Computed values

Formula & Symmetry & System & Theory & Remark & Result \\
\hline
(10$\bar{1}$4) layered α-LiAlO$_{2}$ surface & - & - & r²SCAN+rVV10 & - & surface energy 1.30 J/m² \\
Y$_{13}$Cd$_{2}$ & P$\bar{1}$ & - & r²SCAN+rVV10 & - & shear modulus 22 GPa; Young's modulus 57 GPa \\
YAlSe3 & P21/c & (22-1) surface & r2SCAN & - & surface energy 0.48 J/m² \\
Bi2TeS2 & R3m & neutral S vacancy, S-rich & r2SCAN & - & formation energy 1.81 eV \\
La3BiO7 & Cmcm & (011) surface & r²SCAN+rVV10 & - & semilocal electron affinity 4.07 eV; semilocal ionisation energy 5.92 eV \\
SiSe & P2$_{1}$/c & - & r2SCAN & - & magnetic moment 0.00 μB per atom \\
CsCl-type ZrZn & - & - & RPBE & - & adsorption energy of H by RPBE -0.93 eV \\
HoNiAl4 & Cmcm & (010) surface & r2SCAN & on (010), S next to Ho, H to Al and Ho & energy of H2S's fragments side by side in r2SCAN -1.79 eV \\
ScAl$_{7}$C$_{32}$N$_{16}$H$_{32}$Br$_{24}$ & C2 & - & r²SCAN+D4 & - & density 2.66 g/cm³; energy above competing phases 205 meV/atom \\
Ga$_{12}$Si$_{36}$C$_{36}$AsN$_{11}$ & Cm & - & HSE06 & - & theoretical band gap with spin-orbit coupling 3.29 eV \\
ScPtSn & P$\bar{6}$2c & - & r2SCAN & - & theoretical band gap 0.00 eV \\
Ga$_3$RuBa & Cmcm & - & r2SCAN & - & formation energy -0.32 eV per atom \\
MnNiP$_{2}$ & Pmc2$_{1}$ & - & r2SCAN & - & density 6.02 g/cm³; energy above competing phases 53 meV/atom; cohesive energy 4.15 eV/atom; states at Fermi level 0.35 per eV per atom \\
PbGeO$_{4}$ & I4$_{1}$/a & - & HSE06 & - & theoretical least direct gap 1.24 eV \\
CoSi$_{26}$C$_{27}$ & F$\bar{4}$3m & - & r2SCAN & - & largest atomic moment 0.95 μB; magnetisation 0.02 T; size of the spin polarisation at Fermi level 100 %; lead of parallel spins over the best other order 63 meV per magnetic atom \\
NiCd15Sn16As24P8 & P1 & - & r²SCAN+rVV10 & - & magnetic moment 0.00 μB per atom \\